Calculations on tetragonal Na2CsSbSe4 (I-42m) with LDA (remark: doubtful: it includes the strain energy of another functional's geometry) yield an enthalpy of formation of -0.74 eV atom⁻¹. Calculations on Bi2Sb2S3Te3 (R-3m) with HSE06+D3(BJ) yield an enthalpy of formation of -0.29 eV atom⁻¹. With r2SCAN+SOC, we obtain for tetragonal LaPtGe2Sn (I4mm) an enthalpy of formation of -0.72 eV atom⁻¹. Calculations on hexagonal ordered Cs0.5Rb0.5LaO2 (P-6m2) with LDA (remark: doubtful: it includes the strain energy of another functional's geometry) yield an enthalpy of formation of -2.89 eV atom⁻¹.